DFT results

Compound & Symmetry & Case & Theory & Remark & Result & lab value \\
\hline
monoclinic Cu$_{2}$MoSe$_{4}$ & No. 5 & - & rev-vdW-DF2 & doubtful: it relaxed to a cell whose proportions differ from the given one's by over 8% & energy relative to the I-42m order 87.47 meV/atom & - \\
orthorhombic AuBa$_{2}$N & No. 63 & +2% biaxial strain in the (001) plane & vdW-DF3-opt2 & - & energy relative to the unstrained cell 4.808 meV/atom; mean in-plane stress, positive in tension 1.437 GPa & - \\
SnTe & P63/mmc & started as wurtzite & RPA@r²SCAN & - & formation energy -0.05 eV/atom & SnTe (NaCl structure (B1), Fm-3m): formation enthalpy = -61.2 kJ/mol (298 K) \\
rhombohedral BaLi$_{4}$P$_{2}$ & No. 166 & - & PBEsol & - & hole mass (harmonic mean over directions) 0.460 m_e & - \\
tetragonal N$_{2}$V$_{2}$WZr & No. 119 & - & r²SCAN+SOC & - & density of states within about 0.4 eV of the Fermi level 0.473 states/eV per atom & - \\
monoclinic ordered TaSe$_{0.75}$S$_{1.25}$ & No. 8 & Cm order with 50% unlike pairs & rev-vdW-DF2 & doubtful: it includes the strain energy of another functional's geometry & formation energy -1.10 eV/atom & - \\
IrTi7 & P2/m & - & LDA (VWN) & doubtful: it includes the strain energy of another functional's geometry & energy relative to the Fm-3m structure -111.2 meV/atom & - \\
HfFe4Pd & F-43m & - & PET-OMat-S (machine-learned potential) & - & lowest optical phonon at the zone centre (negative if imaginary) 128.6 cm⁻¹ & - \\
hexagonal Mn$_{2}$Pb & No. 189 & - & r2SCAN & - & density of states within about 0.2 eV of the Fermi level 0.645 states/eV per atom; spin polarisation near the Fermi level -36.60 %; largest spin moment on one atom 3.664 μB & - \\
monoclinic Si & No. 12 & - & HSE06 & - & theoretical band gap 0.80 eV & Si (crystalline, Fd-3m): band gap = 1.1 eV \\
tetragonal ordered Cd$_{0.25}$Mg$_{0.75}$Se & No. 121 & - & r2SCAN & - & theoretical smallest direct gap 2.664 eV & - \\
monoclinic Ga$_{6}$S$_{2}$Se$_{2}$Te$_{5}$ & No. 12 & - & rev-vdW-DF2 & - & volume 25.9 Å³/atom & - \\